Computed values

According to LAK + Landauer transport, O at the asymmetric 35.4° grain boundary (1 -4 1)/(-11 -4 5) (Σ27) in bcc Mo (putative ground state, 6.33 solutes/nm²) (remark: the same calculation in r2SCAN missed its lab check on pure metals' clean boundaries; the solute changed the boundary's structure) has a change in specific resistance relative to the clean grain boundary of 0.299 fΩ m², a RA product of 1.30 fΩ m², a mean electron reflectivity seen from the (1 -4 1) grain of 60.7 %, a mean electron reflectivity seen from the (-11 -4 5) grain of 60.0 % and a Landauer–Büttiker conductance per unit area of 0.4659 ×10¹⁵ S/m². At the LAK + Landauer transport level, interstitial O at the asymmetric 22° grain boundary (10 -9 -1 7)/(5 -11 6 7) in hcp Ru (site ranked 55 of 136 from the most stable by a learned potential, 0.84 solute atoms per nm²) (remark: the same calculation in r2SCAN missed its lab check on pure metals' clean boundaries) shows a change in specific resistance relative to the clean grain boundary of -0.007 fΩ m², a RA product of 0.657 fΩ m², a mean electron reflectivity seen from the (10 -9 -1 7) grain of 50.6 %, a mean electron reflectivity seen from the (5 -11 6 7) grain of 51.7 % and a Landauer–Büttiker conductance per unit area of 0.7781 ×10¹⁵ S/m². According to PBEsol + Landauer transport, NiAl (CsCl structure) Σ3 (112)[1-10] STGB containing Si substituted for Ni (areal solute density 4.98 atoms/nm²) (remark: the same calculation in r2SCAN missed its lab check on pure metals' clean boundaries; the solute changed the boundary's structure; may not be converged) has a change in specific resistance relative to the clean grain boundary of 0.493 fΩ m², a RA product of 0.774 fΩ m², a mean electron reflectivity of 44.9 % and a Landauer–Büttiker conductance per unit area of 0.5800 ×10¹⁵ S/m². According to r2SCAN + Landauer transport, P at the Σ5 (310)[001] symmetric tilt grain boundary in fcc Cu (substitutional at Cu site, 1.24 solute atoms/nm²) (remark: this method missed its lab check on pure metals' clean boundaries; may not be converged) has a change in specific resistance relative to the clean grain boundary of 0.096 fΩ m², a RA product of 0.249 fΩ m², a mean electron reflectivity of 22.2 % and a Landauer–Büttiker conductance per unit area of 0.8912 ×10¹⁵ S/m². At the PBEsol + Landauer transport level, the O interstitial at the 61.9° Σ17 (1 -5 5)/(-7 -1 1) asymmetric GB of CaF2-type CoSi₂ (site at rank 70 of 77 in descending stability according to a machine-learned interatomic potential, solute atoms per area 0.99 nm⁻²) (remark: the same calculation in r2SCAN missed its lab check on pure metals' clean boundaries; may depend on the cell's size; may not be converged) shows a change in specific resistance relative to the clean grain boundary of 0.050 fΩ m², a RA product of 2.91 fΩ m², a mean electron reflectivity seen from the (1 -5 5) grain of 70.1 %, a mean electron reflectivity seen from the (-7 -1 1) grain of 69.9 % and a Landauer–Büttiker conductance per unit area of 0.2408 ×10¹⁵ S/m². At the LAK + Landauer transport level, the H-doped Σ3 (112)[1-10] symmetric tilt grain boundary of fcc Rh (interstitial, 2.83 solute atoms/nm²) (remark: the same calculation in r2SCAN missed its lab check on pure metals' clean boundaries; may not be converged) shows a change in specific resistance relative to the clean grain boundary of 0 fΩ m², a RA product of 0.347 fΩ m², a mean electron reflectivity of 44.7 % and a Landauer–Büttiker conductance per unit area of 1.287 ×10¹⁵ S/m². At the LAK + Landauer transport level, the L1_2-Al₃Sc Σ5(310)[001] STGB with interstitial F (areal solute density 0.95 atoms/nm²) (remark: the same calculation in r2SCAN missed its lab check on pure metals' clean boundaries; may not be converged) shows a change in specific resistance relative to the clean grain boundary of 0.030 fΩ m², a RA product of 1.84 fΩ m², a mean electron reflectivity of 51.5 % and a Landauer–Büttiker conductance per unit area of 0.2800 ×10¹⁵ S/m². According to PBEsol + SOC + Landauer transport, the Al-doped Σ3 (112)[1-10] symmetric tilt grain boundary of fcc Ir (substitutional at Ir site, 2.76 solute atoms/nm²) (remark: the same calculation in r2SCAN missed its lab check on pure metals' clean boundaries; may not be converged) has a change in specific resistance relative to the clean grain boundary of 0.125 fΩ m², a RA product of 0.727 fΩ m², a mean electron reflectivity of 58.0 % and a Landauer–Büttiker conductance per unit area of 0.7983 ×10¹⁵ S/m². At the r2SCAN + Landauer transport level, a RuAl bicrystal (CsCl structure type) with Al atoms replaced by Si at its Σ9 (221)[1-10] symmetric tilt boundary (areal solute density 3.75 atoms/nm²) (remark: this method missed its lab check on pure metals' clean boundaries; may not be converged) shows a change in specific resistance relative to the clean grain boundary of 0.010 fΩ m², a RA product of 0.860 fΩ m², a mean electron reflectivity of 54.2 % and a Landauer–Büttiker conductance per unit area of 0.6308 ×10¹⁵ S/m².